DFT results

crystal  space group  system  method  remark  result
ZnO  -  Au diffusing interstitially, path: the lowest for long-range travel, charge +1  r²SCAN  a rival form or path lies close; not checked against measurements  migration volume (positive if pressure raises the barrier) -0.2 Å^3; strain derivative of the migration barrier for biaxial strain in the (001) plane (tensile positive) -44 meV/%; min. dE_m/dε over orientations (uniaxial stress ∥ [100], tensile ε > 0) -25 meV/%; maximum strain derivative of the migration barrier over orientations, uniaxial stress along [100] (tensile strain positive) 0 meV/%
Ag  Fm-3m  Zn migration by the vacancy mechanism, path: the lowest for long-range travel, on Ag's site, paired with a vacancy of Ag  RPBE  a rival form or path lies close; the same calculation in PBEsol missed its lab check  migration volume (positive if pressure raises the barrier) 3.1 Å^3; minimum ∂Em/∂ε_biax over orientations, (111) plane, tensile strain positive -20 meV/%; highest slope of migration energy vs. tensile biaxial strain in the (111) plane among hop orientations -5 meV/%; min. dE_m/dε over orientations (uniaxial stress ∥ [100], tensile ε > 0) -37 meV/%; maximum strain derivative of the migration barrier over orientations, uniaxial stress along [100] (tensile strain positive) 15 meV/%